Simulation summary

| Formula | Symmetry | Method | Modulus of rigidity (Hill average) [GPa] | E<sub>Hill</sub> [GPa] | Relative energy vs. the P4/nmm polymorph [meV per atom] | ν<sub>H</sub> |
|---|---|---|---|---|---|---|
| VTaGe | I4/mmm | MACE-MPA-0 (machine-learned potential) | 86.49 | 226.3 | 8.06 | 0.308 |